r2SCAN meta-GGA predicts that gallium(III) sulfide [R-3m] has an electronic permittivity of 8.38. In the lab, Ga2S3 (γ, F-43m) shows an electronic permittivity of 5.8 (298 K, infrared reflectivity).
r2SCAN meta-GGA predicts that lead fluoride [P63mc] has an electronic permittivity of 3.32, a lowest optical vibration at Γ of 43 cm⁻¹, a highest vibration at Γ, with the longitudinal shift of 346 cm⁻¹ and a mean frequency of the polar vibrations of 106 cm⁻¹. In the lab, PbF2 (phase not stated) shows an electronic permittivity of 3.08.
r2SCAN meta-GGA gives NaPd2S3 [P63mc] an electronic permittivity of 10.52.
r2SCAN meta-GGA predicts that Na2Tl2OBr2 [I4/mmm] has an electronic permittivity of 4.16.
r2SCAN meta-GGA gives Li2GeTe2 [Pmn21] an electronic permittivity of 15.57.
r2SCAN meta-GGA gives Mg2BeBr6 [P-31m] an electronic permittivity of 3.43.
HSE06 hybrid DFT gives Li2Ti6O13 [C2/m] an electronic permittivity of 4.18, a lowest optical vibration at Γ of 109 cm⁻¹ and a highest vibration at Γ, with the longitudinal shift of 998 cm⁻¹.
r2SCAN meta-GGA predicts that BiTaO4 [C2221] has an electronic permittivity of 3.81, a lowest optical vibration at Γ of 52 cm⁻¹ and a highest vibration at Γ, with the longitudinal shift of 914 cm⁻¹.
r2SCAN meta-GGA gives potassium iodate [P1] an electronic permittivity of 3.19, a lowest optical vibration at Γ of 31 cm⁻¹, a highest vibration at Γ, with the longitudinal shift of 811 cm⁻¹ and a mean frequency of the polar vibrations of 107 cm⁻¹.
r2SCAN meta-GGA gives Rb2SiSb2 [Ibam] an electronic permittivity of 6.59.
r2SCAN meta-GGA gives TlI5 [P-1] an electronic permittivity of 8.45.
r2SCAN meta-GGA gives Tl4InBrCl4 [R-3m] an electronic permittivity of 5.49.